## intermetallic Co3RhPt2Al8 (space group Cm)
SevenNet-l3i5 (machine-learned potential) results
ΔH_mix relative to Co2PtAl4 (R-3m) and Rh2PtAl4 (R-3m): -1.889 meV per atom